Crystal; Symmetry; System; Functional; Remark; Result
intermetallic Ti2TaW2Mo4(100) slab; C2/m; 12.7 Å film; HSE12s; doubtful: it includes the strain energy of another functional's geometry; γ_surf 3.3 J m-2
HfTe (hafnium telluride); P-6m2; (11-20) slab, 7.4 Å film; PET-OMat-S (machine-learned potential); -; γ_surf 0.9 J m-2
Y5Sc3Sb8 (yttrium scandium antimonide); R-3m; neutral Sc-on-Y antisite (ScY) (site 1 of 3), 32-atom cell; SCAN+rVV10; -; computed ε(lowest unoccupied) − ε(highest occupied) 0.000 eV
intermetallic Ti4NbAl11; P4mm; neutral Al vacancy (VAl) (site 4 of 7), 64-atom cell, from the pure elements; PET-MAD-S 1.6 (machine-learned potential); -; E_form 2.1 eV
Lu2Ni2In; P4/mbm; (100) surface, 10.8 Å film; optPBE-vdW; doubtful: it includes the strain energy of another functional's geometry; γ_surf 1.4 J m-2
CdSiSb2; -; thin (110)-oriented layer, about 9 Å thick (on the ordered crystal's own axes), with Bi for the outermost Sb; HISS; -; computed direct gap E_g,dir 0.937 eV
Cr2AsPS8; Cm; -; PBEsol+U+SOC; doubtful: it includes the strain energy of another functional's geometry; mixing enthalpy with respect to C2/m CrPS4 and C2/m CrAsS4 2.300 meV per atom
ScBiO3 (scandium bismuth oxide); P21/c; (001) slab, 11.3 Å film; HSEsol+SOC; -; computed band-gap energy 3.9 eV
FrK2CrO4 (francium potassium chromium oxide); I-42m; (100) slab, 9.6 Å film; DFT-PBEsol; doubtful: the cell isn't fully relaxed; magnetization M 0.1 Bohr magnetons per atom
wurtz-stannite Ag2CdGeS4; -; Ga dopant on an Ag site (GaAg), 1 in 8; DFT-r2SCAN; -; "lattice constant a 7.691 Å; lattice parameter b 7.279 Å; lattice constant c 6.596 Å; average nearest-neighbor distance at the 4-coordinate dopant site 2.715 Å; relative change in volume per atom 0.295 %"
NbSe (niobium selenide); P-6m2; -; DFT-r2SCAN; -; "lattice constant a 3.441 Å; lattice constant c 3.476 Å; density 8.006 g/cm^3; average nearest-neighbor distance ⟨d_NN⟩ 2.640 Å; average nearest-neighbor distance around Nb (CN = 6) 2.640 Å"
PtO2; Pa-3; (111) surface, 8.5 Å film; WC; -; vacuum work function 6.6 eV